Computed values

Calculations on a single Au adatom on Os(0001) with r2SCAN+rVV10 (remark: this method missed its lab check on barriers) yield an Ea for hopping along the fast-diffusion direction of 0.131 eV. Calculations on interstitial N in tetragonal lead titanate (P4mm) with DD-RSH-CAM (remark: a lower state may be missing; a charge may not be stable; an unsure finite-size correction; this method missed its lab check) yield a (5+/3+) thermodynamic transition level above the valence band edge of 0.25 eV and a (5+/3+) thermodynamic transition level below the conduction band edge of 3.61 eV.